Calculated properties

MgPd2Zn [Fm-3m] by HSEsol => theoretical band gap 0.00 eV
tetragonal CHg2LaOs2 [P4/mmm, #123] by HSE => volume 18.1 Å³ per atom
tetragonal ordered Sc0.6Ga0.4N [I-4m2, #119] by r2SCAN+rVV10 => energy of formation -1.39 eV per atom
Y2ZnSnO6 [C2/m] by HSE06+BSE => reflectance at 589 nm 12.45 %, refractive index at 589 nm 2.091